Task: estimate the TASK on r²SCAN geometries result for BAs (F-43m) with Sn on 3.12% of the B sites (1.1×10²¹ cm⁻³) (periodic array of neutral dopants, at the undoped r2SCAN lattice, no spin-orbit coupling) (remark: not checked against measurements).
Answer: band velocity relative to the undoped band's (corrected for the array's band folding, at the Fermi surface) 0.96, spectral weight kept by the unfolded band (at the Fermi surface) 78 %, share of the band on Sn (at the Fermi surface) 7.5 % and share of the band on the replaced atom before doping (at the Fermi surface) 1.4 %

Task: estimate the LAK on r²SCAN geometries result for Si-site-doped SiGe (F-43m) with 7.3×10²⁰ Zn atoms per cm³ (3.12% of that sublattice) (periodically doped ordered alloy, neutral impurities, r2SCAN cell parameters from before doping, excluding SOC) (remark: not checked against measurements; the band is ill-defined at some k-points; the mass is rough, as the band is strongly mixed).
Answer: band velocity relative to the undoped band's (corrected for the array's band folding, at the Fermi surface) 0.94